DFT-r2SCAN run on PuPaRbO6 (space group Imma) finished: hole mass (along a) = 9.3 m_e, hole mass (along c) = 20 m_e, hole mass (along b) = 38 m_e
DFT-r2SCAN run on IrRhFeNb (space group I-4m2) finished: nearest neighbours (Fe–Rh) = 2.71 Å, nearest neighbours (Nb–Ir) = 2.71 Å, nearest neighbours (Nb–Rh) = 2.71 Å
r2SCAN+rVV10 run on C10H9NO (space group P21) finished: formation energy = -0.08 eV/atom
r2SCAN+rVV10 run on Bi3Mg7N2 (space group Cmmm) finished: unscreened plasma energy of free electrons = 3.21 eV, least unscreened plasma energy over polarisations = 3.05 eV, lowest plasmon = 13.93 eV, sunlight absorbed by an opaque piece = 63 %, daylight through a 10 nm film = 41 %, width of hyperbolic range = 0.00 eV
DFT-r2SCAN run on YZn3P3 (space group P63/mmc) finished: electron density of states mass = 1.7 m_e, effective density of conduction states at 300 K = 5.5e+19 per cm³, distance to the next conduction band = 0.00 eV, hole mass = 0.44 m_e, hole density of states mass = 0.73 m_e, effective density of valence states at 300 K = 1.6e+19 per cm³
DFT-r2SCAN run on PbHgSr (space group P63mc) finished: mean Bader basin volume (Sr) = 21.0 Å³, mean Bader basin volume (Hg) = 33.4 Å³, mean Bader basin volume (Pb) = 37.1 Å³
DFT-r2SCAN run on Zn11Sc3 (space group Immm) finished: states at the Fermi level = 0.48 per eV per atom
r2SCAN+U run on Tl4Ni7P6O24 (space group Cm) finished: energy above hull = 5 meV/atom, density = 5.96 g/cm³, formation energy with spin-orbit coupling = -1.917 eV/atom
DFT-r2SCAN run on Ga4Pd4Ca3 (space group I-43m) finished: nearest neighbours (Pd–Ga) = 2.38 Å, nearest neighbours (Ca–Ga) = 3.15 Å
r2SCAN+rVV10 run on Mn3PtS8 (space group R-3m) finished: electron mass (in the ab plane) = 0.80 m_e, electron mass (along c) = 1.9 m_e
r2SCAN+rVV10 run on AgFrCl2 (space group Cmcm) finished: energy above hull = 0.0 meV/atom, density = 5.58 g/cm³, formation energy with spin-orbit coupling = -1.484 eV/atom
DFT-r2SCAN run on In2Ag5 (space group C2/c) finished: nearest neighbours (Ag–In) = 2.85 Å, nearest neighbours (Ag–Ag) = 2.87 Å
r2SCAN+rVV10 run on Sc3Bi2Te (space group Fddd) finished: states at the Fermi level = 0.40 per eV per atom
DFT-r2SCAN run on Sn3InCa2 (space group Cmmm) finished: nearest neighbours (Sn–Sn) = 3.21 Å, nearest neighbours (Ca–Sn) = 3.26 Å, nearest neighbours (Ca–In) = 3.27 Å
DFT-r2SCAN run on Al2S3 (space group R-3c) finished: electron effective mass = 0.49 m_e
DFT-r2SCAN run on Ir12RhCo3 (space group P4/mmm) finished: electrons per atom (filled shells, Co 3d) = 7.6, band centre from the Fermi level (filled shells, Co 3d) = -2.88 eV, electrons per atom (filled shells, Rh 4d) = 8.1, band centre from the Fermi level (filled shells, Rh 4d) = -3.71 eV, electrons per atom (filled shells, Ir 5d) = 7.9, band centre from the Fermi level (filled shells, Ir 5d) = -3.71 eV